{"formula": "Mo2As3", "sg": "C2/m", "xc": "HISS", "density of states N(E) averaged over approximately EF ± 0.4 eV [states/eV per atom]": 0.220}